With vdW-DF, we obtain for BaTeSe (#69) (+0.5% biaxial strain in the (010) plane) an E_strain of 0.457 meV atom⁻¹ and a mean in-plane stress (negative in compression) of 0.379 GPa.
Calculations on zinc-blende HgSe (F-43m) (+4.5% biaxial strain in the (001) plane, other dimensions held) with MACE-MPA-0 (machine-learned potential) yield an E_strain of 32.02 meV atom⁻¹ and a mean in-plane stress (negative in compression) of 3.417 GPa.
With PET-OMat-S (machine-learned potential), we obtain for a nanosheet of Sn3PbS2Se2 (+3% biaxial strain in its plane) an E_strain of 10.89 meV atom⁻¹ and a mean in-plane 2D stress (positive = tensile) of 1.123 N/m.
Calculations on zirconium titanium oxide (ZrTi3O8) (#8) (-3% biaxial strain in the (100) plane, other dimensions held) with GFN1-xTB (tight binding) yield an E_strain of 20.71 meV atom⁻¹ and a mean in-plane stress (negative in compression) of -10.43 GPa.
With PET-OMat-S (machine-learned potential), we obtain for YCrO3 (R-3c) (-1.5% biaxial strain in the (0001) plane) an E_strain of 7.243 meV atom⁻¹.
Calculations on Ge3Si3N8 (R3) (-3.6% uniaxial strain along [0001]) with MACE-MPA-0 (machine-learned potential) yield an E_strain of 17.62 meV atom⁻¹ and a tension-positive uniaxial stress of -14.83 GPa.
With MACE-MPA-0 (machine-learned potential), we obtain for a sheet of V2MoO8 (+1% uniaxial strain along a shortest lattice vector, other dimensions held) an E_strain of 0.932 meV atom⁻¹ and a σ2D (uniaxial, tensile positive) of 0.966 N/m.
With GGA-PBEsol, we obtain for VTiCN (P4/mmm) (+1% uniaxial strain along [001]) (remark: doubtful) an E_strain of 1.528 meV atom⁻¹.
With SevenNet-l3i5+D3(BJ) (machine-learned potential), we obtain for sodium manganese oxide (NaMnO2) (#13) (-0.8% biaxial strain in the (010) plane) an E_strain of 0.996 meV atom⁻¹ and a mean in-plane stress (negative in compression) of -1.824 GPa.
With SevenNet-l3i5 (machine-learned potential), we obtain for BaCaMn2Bi4 intermetallic (#99) (+2% biaxial strain in the (100) plane, other dimensions held) (remark: not the ground state) an E_strain of 4.938 meV atom⁻¹ and a mean in-plane stress (negative in compression) of 1.254 GPa.
With GFN1-xTB (tight binding), we obtain for a nanosheet of tungsten sulfide (WS2) (+1.2% biaxial strain in its plane) an E_strain of 3.642 meV atom⁻¹ and a mean in-plane 2D stress (positive = tensile) of 1.597 N/m.
Calculations on iron vanadium oxide (FeVO3) (#161) (+3% biaxial strain in the (0001) plane, other dimensions held) with SevenNet-l3i5 (machine-learned potential) yield an E_strain of 10.64 meV atom⁻¹ and a mean in-plane stress (negative in compression) of 11.52 GPa.